Calculated properties

* gaseous RhCp, name: (cyclopentadienyl)rhodium: G0W0@ωB97X-D3(BJ)//ωB97X-D3(BJ) (remark: not checked against measurements) negative of the energy of occupied level 7 relative to vacuum, counted from the highest, degenerate levels grouped 10.4 eV, negative of the energy of occupied level 8 relative to vacuum, counted from the highest, degenerate levels grouped 12.8 eV, negative of the energy of occupied level 9 relative to vacuum, counted from the highest, degenerate levels grouped 12.9 eV, negative of the energy of occupied level 10 relative to vacuum, counted from the highest, degenerate levels grouped 13.1 eV, negative of the energy of occupied level 11 relative to vacuum, counted from the highest, degenerate levels grouped 13.7 eV, negative of the energy of occupied level 12 relative to vacuum, counted from the highest, degenerate levels grouped 17.4 eV